compound & symmetry & system & theory & remark & result \\
\hline
NbTaMo4 & Cmm2 & - & PET-OMAD-S (machine-learned potential) & - & bulk elastic modulus 226 GPa \\
TaSi2C3 & P3m1, No. 156 & cell parameters taken from TiSi2C3 & HSE06 & - & theoretical E_gap 0.00 eV \\
AlInCu2S4 & I-42m, No. 121 & uniaxially strained by -4.5% along [001], zero transverse strain & PBEsol & - & lowest ω_opt(Γ) (< 0 if imaginary) 60.25 cm⁻¹ \\
AgCaSeCl & R-3m, No. 166 & - & optB88-vdW & doubtful: it relaxed to a cell whose proportions differ from the given one's by over 8% & C13 39.14 GPa; C33 38.92 GPa; C44 29.02 GPa; isotropic Poisson ratio (VRH) 0.332 \\
Mg2NiAu4 & I4/mmm & - & LDA (VWN) & - & theoretical E_gap 0.00 eV \\
SnBa3O4 & I4/mmm, No. 139 & - & AM05 & - & near-Fermi-level density of states (DOS, window half-width ≈ 0.2 eV) 0.263 states/eV per atom \\
HgSr2I4 & R-3m, No. 166 & cell parameters taken from Ca2HgI4 & HSE06 & - & theoretical E_gap 3.61 eV \\
NiCo7Ti4 & P2/m, No. 10 & 5 GPa & CHGNet 0.3.0 (machine-learned potential) & - & lowest ω_opt(Γ) (< 0 if imaginary) -110.0 cm⁻¹ \\
Sn3Co2Mn & Cmmm, No. 65 & - & PBEsol & - & magnetic moment 0.53 μB per atom \\
Au3Rb2KCs3Br3 & Cm, No. 8 & - & r2SCAN & doubtful & directionally averaged hole effective mass (harmonic mean) 4.246 m_e \\
Ti2Ge & I4/mmm & - & PBEsol & - & ρ(300 K) 45.8 micro-ohm cm \\
CsRbLa2O4 & P-6m2 & - & PBEsol & - & Debye temperature derived from elastic moduli 287.0 K \\
Zr3NiAgCuAl3 & P-6 & - & EAM (force field) & - & C44 43.53 GPa; isotropic Poisson ratio (VRH) 0.422; polycrystalline longitudinal sound velocity 4.548 km s⁻¹; isotropic aggregate VS 1.671 km s⁻¹; Debye temperature derived from elastic moduli 217.7 K \\
Mn2Sc3Mg & P4/mmm, No. 123 & cell parameters taken from MgSc3Ru2 & WC & - & magnetic moment 0.53 μB per atom \\
LuYBa2O5 & P1, No. 1 & - & HSE06 & - & highest zone-center phonon frequency of the computed cell 652.6 cm⁻¹; mixing enthalpy with respect to Ima2 Ba2Lu2O5 and Ima2 Ba2Y2O5 0.002 meV/atom \\
Ag3Ga & Pm-3m & - & PBEsol & - & near-Fermi-level density of states (DOS, window half-width ≈ 0.2 eV) 0.320 states/eV per atom; avg. Fermi velocity vF 11.05 10⁵ m/s; GH 26.90 GPa; Young's modulus (Voigt–Reuss–Hill average) 74.66 GPa; C11 126.7 GPa; C12 102.8 GPa \\